Computed values

Formula  Symmetry  Case  Functional  Remark  Result  measured
AuIn  Cm  -  GGA-PBEsol  -  density of states within about 0.2 eV of the Fermi level 0.368 states/eV per atom  -
rock-salt lanthanum monophosphide  -  -  GGA-PBEsol  doubtful  density of states within about 0.2 eV of the Fermi level 0.113 states/eV per atom  -
Mo$_{2}$ScV  P2/m  +3% biaxial strain in the (010) plane  r2SCAN meta-GGA  -  density of states within about 0.2 eV of the Fermi level 0.936 states/eV per atom; mean Fermi velocity 3.896 10⁵ m/s; energy relative to the unstrained cell 14.77 meV/atom; mean in-plane stress, positive in tension 4.223 GPa  -
C$_{2}$GeZnZr$_{4}$  P$\bar{6}$m2  +2.4% uniaxial strain along [11-20]  GGA-PBE  -  density of states within about 0.2 eV of the Fermi level 0.553 states/eV per atom; energy relative to the unstrained cell 4.849 meV/atom; uniaxial stress, positive in tension 4.256 GPa  -
Cs$_{2}$F$_{6}$MnTl  Fm$\bar{3}$m  -  GGA-PBEsol  -  density of states within about 0.2 eV of the Fermi level 0.369 states/eV per atom; spin polarisation near the Fermi level 100 %; largest spin moment on one atom 3.915 μB  -
RuCoNiAl3  P3m1  -  GGA-PBE  -  density of states within about 0.2 eV of the Fermi level 0.455 states/eV per atom  -
AgAuSn  I4/mmm  +3% uniaxial strain along [110], other dimensions held  RPBE  -  density of states within about 0.2 eV of the Fermi level 0.350 states/eV per atom  -
CdPd$_{5}$Se  P4/mmm  -  GGA-PBE  -  density of states within about 0.2 eV of the Fermi level 0.280 states/eV per atom  -
Zn2FeO6  -  sheet  GGA-PBEsol  doubtful  density of states within about 0.2 eV of the Fermi level 0.556 states/eV per atom; largest spin moment on one atom 2.325 μB; spin polarisation near the Fermi level 13.98 %  -
FeCo2Si  Fm-3m  -  GGA-PBE  doubtful  density of states within about 0.2 eV of the Fermi level 0.751 states/eV per atom; spin polarisation near the Fermi level -52.70 %  -
S$_{2}$Se$_{2}$SnTa  -  freestanding sheet, -0.8% biaxial strain in its plane  revPBE  -  density of states within about 0.2 eV of the Fermi level 0.396 states/eV per atom  -
HfMoS$_{4}$  P$\bar{6}$m2  -1.5% biaxial strain in the (0001) plane  MS2  doubtful  density of states within about 0.2 eV of the Fermi level 0.102 states/eV per atom  -
AgCdIrSn  P2$_{1}$  -1.6% biaxial strain in the (100) plane  GGA-PBE  -  density of states within about 0.2 eV of the Fermi level 0.263 states/eV per atom; energy relative to the unstrained cell 5.009 meV/atom; mean in-plane stress, positive in tension -2.559 GPa  -
Ge$_{4}$Si$_{3}$Sn  P3m1  +1% biaxial strain in the (11-20) plane, other dimensions held  GFN1-xTB (tight binding)  -  density of states within about 0.2 eV of the Fermi level 0.052 states/eV per atom; energy relative to the unstrained cell 2.341 meV/atom; mean in-plane stress, positive in tension 1.544 GPa  -
Fe2Ni5  C2/m  +1.5% biaxial strain in the (001) plane  revPBE  -  density of states within about 0.2 eV of the Fermi level 1.062 states/eV per atom; spin polarisation near the Fermi level -68.80 %; largest spin moment on one atom 2.712 μB  -
NbSi$_{4}$Ti$_{2}$Zr  Pm  -  r2SCAN+rVV10  -  density of states within about 0.2 eV of the Fermi level 0.437 states/eV per atom  -
monostrontium ruthenate  Imma  -  GGA-PBEsol  -  density of states within about 0.2 eV of the Fermi level 1.060 states/eV per atom; largest spin moment on one atom 0.000 μB  SrRuO3 (perovskite, Pnma): ordered moment 1.4 μB (for Ru, neutron diffraction)
CuInTb  P$\bar{6}$2m  -2.25% biaxial strain in the (0001) plane  GGA-PBEsol  -  density of states within about 0.2 eV of the Fermi level 2.888 states/eV per atom; spin polarisation near the Fermi level -78.79 %; largest spin moment on one atom 5.911 μB; mean in-plane stress, positive in tension -1.465 GPa  -
TaTiPd2Si4  Pm  at 2.5 GPa  DFT-LDA  -  density of states within about 0.2 eV of the Fermi level 0.370 states/eV per atom  -
HfS$_{3}$TeW  P3m1  at 2 GPa  PBE+D3(BJ)  -  density of states within about 0.2 eV of the Fermi level 0.387 states/eV per atom  -
Cd$_{2}$LiRu  Fm$\bar{3}$m  -  r2SCAN meta-GGA  doubtful  density of states within about 0.2 eV of the Fermi level 0.545 states/eV per atom  -
MgZn  P$\bar{6}$m2  +1.5% biaxial strain in the (0001) plane, other dimensions held  GGA-PBE  -  density of states within about 0.2 eV of the Fermi level 0.301 states/eV per atom; mean Fermi velocity 11.12 10⁵ m/s  -
Co$_{2}$GeNiSi  P$\bar{6}$m2  -3% biaxial strain in the (0001) plane  DFT-LDA  -  density of states within about 0.2 eV of the Fermi level 0.758 states/eV per atom  -
HfSe$_{4}$V  -  freestanding sheet  GGA-PBEsol  doubtful: the average over energy may be far from the value at the Fermi level itself, and can even change the other way  density of states within about 0.2 eV of the Fermi level 0.453 states/eV per atom  -
B2 NbRu  Pm-3m  -  GGA-PBEsol  -  density of states within about 0.2 eV of the Fermi level 1.532 states/eV per atom; mean Fermi velocity 3.449 10⁵ m/s  -
dhcp Fe  P63/mmc  -  DFT-LDA  doubtful  density of states within about 0.2 eV of the Fermi level 1.576 states/eV per atom; mean Fermi velocity 2.773 10⁵ m/s  -
Bi$_{4}$CaMgMn$_{2}$  Pmm2  -  LDA (VWN)  doubtful  density of states within about 0.2 eV of the Fermi level 0.501 states/eV per atom  -
Si$_{4}$TiZr  F222  +1.12% shear strain between [010] and [100]  vdW-DF2  -  density of states within about 0.2 eV of the Fermi level 0.395 states/eV per atom; energy relative to the unstrained cell 0.492 meV/atom; shear stress 0.843 GPa  -
CoGe$_{2}$Ni  Pmc2$_{1}$  +2% biaxial strain in the (100) plane  GGA-PBE  -  density of states within about 0.2 eV of the Fermi level 0.426 states/eV per atom; energy relative to the unstrained cell 3.622 meV/atom; mean in-plane stress, positive in tension 1.957 GPa  -
Bi2NiAlO6  R3  -  GGA-PBEsol  -  density of states within about 0.2 eV of the Fermi level 0.328 states/eV per atom; spin polarisation near the Fermi level 99.63 %; largest spin moment on one atom 0.759 μB  -
GePt$_{2}$Si$_{3}$Ti$_{2}$  Pm  on the lattice of Pt2Ni2GeSi3  r2SCAN+rVV10  -  density of states within about 0.2 eV of the Fermi level 0.473 states/eV per atom  -
MoSnS2Te2  -  sheet, on the lattice of MoReS2Te2  GGA-PBEsol  -  density of states within about 0.2 eV of the Fermi level 0.453 states/eV per atom  -